r2SCAN+rVV10 predicts that C2H6 adsorbed on bare C54-TiSi2(001) (coverage 0.64 per nm², intact) (remark: the thin slab distorts; the surface is metastable, as it has a lower form) has a shortest C-Ti bond length between adsorbate and surface of 2.74 angstrom, a largest C-H bond length change upon adsorption of 0.014 angstrom and a largest adsorption-induced change in C-C bond length of -0.002 angstrom.

r2SCAN+rVV10 gives CH2 adsorbed on bare anatase TiO2(101) (coverage 0.86 per nm², intact) a shortest C-Ti bond length between adsorbate and surface of 2.09 angstrom, a shortest C-O bond length between adsorbate and surface of 1.39 angstrom and a largest C-H bond length change upon adsorption of 0.011 angstrom.

rev-vdW-DF2 predicts that adsorbed CHCHCHC on the silicon-terminated (210) surface of TiSi (indexed with b < c < a) has a minimum adsorbate–surface C–Ti distance of 1.96 angstrom, a minimum adsorbate–surface C–Si distance of 1.87 angstrom, a longest C-C bond length in the adsorbate of 1.43 angstrom and a longest C-H bond length in the adsorbate of 1.11 angstrom.

r2SCAN+rVV10 gives Pt(MeCp)Me3 adsorbed on bare TiN(111), ending in Ti (associative (non-dissociative) adsorption at 1.08 nm⁻²) (remark: partly dissociated, with a bond stretched by over 18%; the slab's magnetism is unchecked; the slab's magnetism is probably much exaggerated; at best metastable, as a reacted form is lower in r2SCAN+rVV10) a shortest C-Ti bond length between adsorbate and surface of 2.06 angstrom, a shortest H-Ti bond length between adsorbate and surface of 2.00 angstrom, a largest Pt-C bond length change upon adsorption of 1.212 angstrom, a largest adsorption-induced change in C-C bond length of 0.113 angstrom and a largest C-H bond length change upon adsorption of 0.066 angstrom.

rev-vdW-DF2 gives CH2OH on Si/Ti-terminated Ti5Si3(0001) (remark: the program warned about an electronic state) a minimum adsorbate–surface C–Ti distance of 2.32 angstrom, a minimum adsorbate–surface O–Ti distance of 2.11 angstrom, a longest C-H bond length in the adsorbate of 1.13 angstrom, a d_C–O of the adsorbed species of 1.50 angstrom and a d_O–H of the adsorbed species of 0.98 angstrom.